{"formula": "P63mc AlN(10-10) on Im-3m W(100)", "xc": "r²SCAN+rVV10", "remark": "an idealized interface; this method failed its lab check", "inverse interfacial capacitance density including ionic relaxation [m²/F]": -1.3, "EOT increase with ions allowed to relax [Å]": -0.5}
{"formula": "interface between Cd₃Zn and amorphous Al₂O₃", "xc": "r²SCAN with HSE06 band edges", "remark": "a learned potential made the glass; doubtful", "hole Schottky barrier [eV]": 4.639}
{"formula": "interface of Si₀.₈₄₃₇₅Ge₀.₁₅₆₂₅ with Ge grown on Si(001)", "xc": "HSE06 + spin-orbit coupling", "conduction band lineup (Ge measured from Si₀.₈₄₃₇₅Ge₀.₁₅₆₂₅) [eV]": 0.349, "valence band lineup (Si₀.₈₄₃₇₅Ge₀.₁₅₆₂₅ measured from Ge) [eV]": -0.895, "calculated band gap of Si₀.₈₄₃₇₅Ge₀.₁₅₆₂₅ [eV]": 1.001, "calculated band gap of Ge [eV]": 0.455}
{"formula": "P4₂/mnm CoF₂(101) covered by P2₁/c MoO₂(101̄)", "xc": "r²SCAN+rVV10", "shortest film–substrate distance [Å]": 1.93, "dipole-induced potential shift at the interface [eV]": -0.59}